Formula  Space group  System  Theory  Remark  Total (electronic + ionic) dielectric constant
SrSc2O4  Fd-3m  -  r²SCAN  -  19.4
MgK2H3F  Immm  under biaxial strain of +2% in the (001) plane  r²SCAN  -  7.4
Zn2CdAl2Se6  P1  -  r²SCAN  -  8.9
ZnCaBaTe3  Cmcm  under +6.75% shear between [001] and [100]  GGA-PBEsol  -  15.1
Cd2Zn3S2Se3  Imm2  -0.75% uniaxial strain along [010]  GGA-PBEsol  doubtful  10.4
cubic CdO2  Pa-3  under biaxial strain of -3.6% in the (110) plane  r2SCAN+D3(BJ)  -  9.0
ZrHfGe2O8  I-4  -  GGA-PBEsol  -  18.1
Rb3KI4  Cmmm  -  r²SCAN  -  4.9